DFT results

When a Cl interstitial defect (Cl_i) in CdCu2GeTe2S2 [C2] is calculated with the study of a defect (r2SCAN, against HSE06's band edges), the defect's formation energy in mid-gap, under the growth that favours it is 2.47 eV and the interstitial's formation energy in mid-gap, from its element is 0.96 eV.

When a Se-for-Si substitution (SeSi) in 4H-SiC is calculated with the study of a defect (r2SCAN, against HSE06's band edges), the defect's formation energy in mid-gap, under the growth that favours it is 5.25 eV and the defect's formation energy in mid-gap on its cheapest site, under the growth that favours it is 5.25 eV.

When a Mg interstitial defect (Mg_i) in ScLa3O6 [R-3] is calculated with the study of a defect (r2SCAN, against HSE06's band edges), the defect's formation energy in mid-gap, under the growth that favours it is -0.99 eV and the interstitial's formation energy in mid-gap, from its element is -1.06 eV.

When Ag on Al's site in GaAl3Sb4 [P-43m] is calculated with the study of a defect (r2SCAN+rVV10, against HSE06's band edges), the defect's formation energy in mid-gap, under the growth that favours it is 1.47 eV.

When a Cu interstitial defect (Cu_i) in SnMgAsP [I212121] is calculated with the study of a defect (r2SCAN+rVV10, against HSE06's band edges), the defect's formation energy in mid-gap, under the growth that favours it is 1.02 eV and the interstitial's formation energy in mid-gap, from its element is 0.85 eV.

When Co on Si's site in CaSiP2 [P41212] is calculated with the study of a defect (r2SCAN, against HSE06's band edges), the defect's formation energy in mid-gap, under the growth that favours it is 2.91 eV.

When a Mn interstitial defect (Mn_i) in Al2MgGeN4 [I-42m] is calculated with the study of a defect (r2SCAN, against HSE06's band edges), the defect's formation energy in mid-gap, under the growth that favours it is 5.09 eV and the interstitial's formation energy in mid-gap, from its element is 4.61 eV.

We ran the study of a defect (r2SCAN+rVV10, against HSE06's band edges) on an Ag-for-Cd substitution (AgCd) in Sn2Cd2SbAs3 [C2] and found that its defect's formation energy in mid-gap, under the growth that favours it is 0.96 eV.